Simulation summary

| Crystal | Space group | Case | Method | Surface energy [J/m²] |
|---|---|---|---|---|
| orthorhombic La5Sn2Ge | Pbam | (120) slab | r²SCAN+rVV10 | 1.03 |
| orthorhombic HfSn7O16 | Immm | (110) slab | r²SCAN | 1.47 |
| tetragonal Zr4PtGa | P4/mcc | (210) slab | r²SCAN | 1.95 |
| tetragonal CuAu6Zn2 | P4_2/mnm | (201) slab | r²SCAN | 0.99 |
| YMo6Se8 | R-3 | (01-12) surface | r²SCAN | 0.58 |
| monoclinic CuRhTe4 | P2_1/c | (001) slab | r²SCAN | 0.44 |
| cubic FeCo7 | Im-3m | (321) slab | r²SCAN | 2.73 |
| triclinic LiGeSbTe3 | P1 | (210) slab | r²SCAN | 0.24 |
| orthorhombic SrCdO2 | Pnma | (102) slab | r²SCAN | 0.97 |
| orthorhombic MgCrO4 | Cmcm | (010) slab, without spin polarization | r²SCAN | 0.70 |
| CF-type CaAl2O4 | - | (100) slab | r²SCAN+rVV10 | 1.69 |
| Mg2Te3O8 | C2/c | (110) surface | r²SCAN | 0.47 |